Calculated properties

- interstitial-type C defect near the boundary of non-crystalline SiO₂ on non-crystalline InGaZnO₄, a-InGaZnO₄, 1.4 Å from interface 2, bonding 1 Ga + 2 O (charge +2) / 2 O + 1 Zn (charge 0): HISS (remark: one site in one model; includes a wider rearrangement of the stack; the defect moves or rebonds away from this site; not converged with the cell's size; the same calculation in HSE06 missed its lab check) effective correlation energy U_eff at charge state +1 -1.84 eV
- Si-site vacancy close to the SiO₂/Si₀.₅Ge₀.₅(001) interface with relaxed Si₀.₅Ge₀.₅, 0.8 Å into the Si0.5Ge0.5 from interface 2, at a site bonded to 1 Ge + 2 O + 1 Si: HSE (remark: one site in one model; includes a wider rearrangement of the stack; this method missed its lab check) effective correlation energy U_eff at charge state +1 0.09 eV
- C_i near the SiO₂/4H-SiC(0001) and (000-1) interfaces (structure model 3), 3.6 Å into the 4H-SiC from interface 2, the C face, (000-1), of 4H-SiC against SiO2, bonded to 1 C + 3 Si at charge +2, bonded to 1 C + 3 Si at charge -2: r²SCAN (remark: one site in one model; the same calculation in HSE06 missed its lab check) effective correlation energy U_eff at charge state +1 0.74 eV
- As vacancy near the interface of In₀.₅Ga₀.₅P strained in-plane to the GaAs(001) lattice, 2.1 Å from the interface 1 plane, in GaAs, coordinated to 4 Ga: TASK (remark: one site in one model; includes a wider rearrangement of the stack; the same calculation in HSE06 missed its lab check) effective correlation energy U_eff at charge state -1 0.55 eV
- interstitial-type O defect near the boundary of non-crystalline Al₂O₃ on non-crystalline InGa₃Zn₂O₈, located 0.8 Å inside the amorphous InGa₃Zn₂O₈ layer from interface 1, coordinated by 1 O + 1 Zn at charge +1 and by 1 Al + 1 Ga + 1 Zn at charge -2: r²SCAN (remark: one site in one model; includes a wider rearrangement of the stack; the defect moves or rebonds away from this site; its depth differs with its charge; the same calculation in HSE06 missed its lab check) effective correlation energy U_eff at charge state 0 0.90 eV
- O interstitial in low-density amorphous InGaZnO₄ (4.75 g/cm³), at a site where it rests at charge 0 as a peroxide ion, with O bonded to Ga at 1.90 Å, In at 2.28 Å, and O bonded to Zn at 2.15 Å, In at 2.25 Å, In at 2.26 Å: HSE06 (relaxed in HSE06) (remark: a learned potential made the glass; not checked against measurements, and a related check on crystals missed; one site in one model; includes a lasting rearrangement of the glass; a lower form of another sort isn't counted) effective two-electron correlation energy (U_eff) -1.01 eV
- a Ga vacancy near the interface of SiO2 on the polar faces of Al0.25Ga0.75N, 3.2 Å into the Al0.25Ga0.75N from interface 1, the metal face, (0001), of Al0.25Ga0.75N against SiO2, at a site bonded to 4 N: r²SCAN (remark: one site in one model; not converged with the cell's size; the same calculation in HSE06 missed its lab check) effective correlation energy U_eff at charge state -2 0.74 eV
- silicon monovacancy near the interface of HfSiO₄ with the (001) face of silicon, at a depth of 1.8 Å in the Si from interface 1, between its upper (001) surface and HfSiO₄, site bound to 4 Si: TASK (remark: one site in one model; a nearby site is lower; a lower state of another sort isn't counted; the defect moves or rebonds away from this site; includes a wider rearrangement of the stack; the same calculation in HSE06 missed its lab check) effective correlation energy U_eff at charge state +1 0.74 eV
- interstitial hydrogen close to the interface between pseudomorphic In₀.₅Ga₀.₅As and InP(001), d = 7.0 Å from interface 1 into InP, 1 P bond(s) for q = +1, 1 In bond(s) for q = -1: HSE (remark: one site in one model; its depth differs with its charge; this method missed its lab check) effective correlation energy U_eff at charge state 0 -0.63 eV
- Ga vacancy near the GaN(11̄00)/SiO₂ interface, 1.5 Å from the interface 2 plane, in GaN, coordinated to 4 N: HISS (remark: one site in one model; the same calculation in HSE06 missed its lab check) effective correlation energy U_eff at charge state -1 0.40 eV
- an O vacancy near the interface of amorphous La2O3 on amorphous HfO2, 3.5 Å into the amorphous La2O3 from interface 1, at a site bonded to 4 La: HISS (remark: one site in one model; includes a wider rearrangement of the stack; not converged with the cell's size; the same calculation in HSE06 missed its lab check) effective correlation energy U_eff at charge state 0 0.68 eV, effective correlation energy U_eff at charge state -1 -0.28 eV
- vacant O site near the boundary between non-crystalline Al₂O₃ and non-crystalline SiO₂, 2-coordinated site (all Si) in amorphous SiO₂, 4.7 Å away from interface 1: TASK (remark: one site in one model; the carrier is trapped on other atoms nearby; its rebonding leaves an atom further out short of a bond; the same calculation in HSE06 missed its lab check) effective correlation energy U_eff at charge state +1 -1.93 eV
- O vacancy close to the Al₀.₂₅Ga₀.₇₅N(0001)/Al₂O₃ interface, 3.1 Å from the Ga-face Al₀.₂₅Ga₀.₇₅N (0001) interface (interface 1) into the amorphous Al₂O₃, bonded to 3 Al: r²SCAN (remark: one site in one model; not converged with the cell's size; a lower structure may be missing; the same calculation in HSE06 missed its lab check) effective correlation energy U_eff at charge state +1 -0.67 eV
- interstitial O near the interface of amorphous HfO2 on amorphous InGa3Zn2O8, 1.0 Å into the amorphous InGa3Zn2O8 from interface 2, bonded to 1 Hf + 1 In + 2 O at charge +2, bonded to 2 Hf + 1 In at charge -2: HISS (remark: one site in one model; the defect moves or rebonds away from this site; not converged with the cell's size; the same calculation in HSE06 missed its lab check) effective correlation energy U_eff at charge state -1 -1.52 eV
- Se on Si's site near the interface of pseudomorphic Si0.75Ge0.25 on Si(001), 2.1 Å into the Si0.75Ge0.25 from interface 1, at a site bonded to 4 Si: TASK (remark: one site in one model; the same calculation in HSE06 missed its lab check) effective correlation energy U_eff at charge state +1 0.39 eV
- interstitial O in a non-crystalline In-Ga-Zn mixed oxide (In:Ga:Zn = 1:1:2 by moles of metal), site hosting a peroxide anion at net defect charge 0, cation–O distances 1.94 Å (Ga), 1.98 and 2.24 Å (both Zn) for one atom, 2.09 and 2.22 Å (both Zn) for the other: r²SCAN (remark: a learned potential made the glass; not checked against measurements, and a related check on crystals missed; a single hole may be bound too weakly; one site in one model) effective two-electron correlation energy (U_eff) 0.11 eV